Simulation summary

According to r²SCAN, an excess Ir atom in non-crystalline HfAl2O5 (charge +3, mean over cells' lowest sites) (remark: a learned potential made the glass) has a Bader charge of Ir of 1.31 e and a net spin moment of 0.0 μB.